Calculated properties

We ran r²SCAN+rVV10, averaged at 300 K on monoclinic MgZn2Te3 in Cc and found that its mean hole effective mass mh* is 0.62 mₑ. We ran r²SCAN+rVV10, averaged at 300 K on zircon-type HfSiO4 and found that its mean hole effective mass mh* is 2.38 mₑ. We ran r²SCAN, averaged at 300 K, over all directions on orthorhombic Mg4HgS5 in Cmc21 and found that its mean hole effective mass mh* is 2.76 mₑ. When BaSrZnWO6 in F-43m is calculated with r²SCAN+rVV10, without spin-orbit coupling, averaged at 300 K, over all directions, the mean hole effective mass mh* is 0.86 mₑ.